Computed values

sodium (#229) | DFT-r2SCAN | interband ε2 (0.5 eV) 0.00 | interband ε2 (0.75 eV) 0.00 | interband ε2 (1 eV) 0.00 | interband ε2 (1.25 eV) 0.00 | interband ε2 (1.5 eV) 0.00 | interband ε2 (2 eV) 0.01
NiMn5S8 (#216) | DFT-r2SCAN | interband ε2 (3 eV) 9.1 | interband ε2 (5 eV) 5.2
Y3RuIn2 (#65) | DFT-r2SCAN | interband ε2 (3 eV) 16 | interband ε2 (5 eV) 6.8
Sc3Ru2Cu (Cmmm) | DFT-r2SCAN | interband ε2 (0.5 eV) 77 | interband ε2 (0.75 eV) 60 | interband ε2 (1 eV) 32 | interband ε2 (1.25 eV) 20 | interband ε2 (1.5 eV) 16 | interband ε2 (2 eV) 15